{"compound": "BaB₂C₂", "space_group": "P4/mbm", "method": "r2SCAN", "incompressibility [GPa]": 127}
{"compound": "VAgAl2", "space_group": "P4/mmm", "method": "r2SCAN", "incompressibility [GPa]": 120}